Simulation summary

Formula & Space group & Functional & Remark & net magnetic moment μ [μB/atom] \\
\hline
KLaSiO4 & Pnma & HSE06 & - & 0.00 \\
Ru3Ga & C2/m & r2SCAN & - & 0.00 \\
MnScN & P4/mmm & r2SCAN & the magnetic order is undecided & 0.22 \\
LiRe2Al & P4mm & PBEsol & - & 0.00 \\